Calculated properties

reduced-density amorphous InGaZnO$_{4}$ (ρ = 5.24 g cm⁻³), hydroxyl's O at interstitial H (charge +1) | LAK ΔSCF on r2SCAN geometries (remark: a learned potential made the glass; some sites aren't minima in HSE06; some sites include a lasting rearrangement of the glass) | 1σ spread of the O 1s core-level binding-energy shift over 36 sites 0.47 eV
amorphous In-Ga-Zn-O (In:Ga:Zn = 2:1:1), hydroxyl's O at interstitial H (charge +1) | r2SCAN ΔSCF (remark: a learned potential made the glass; some sites aren't minima in HSE06; some sites include a lasting rearrangement of the glass) | 1σ spread of the O 1s core-level binding-energy shift over 33 sites 0.37 eV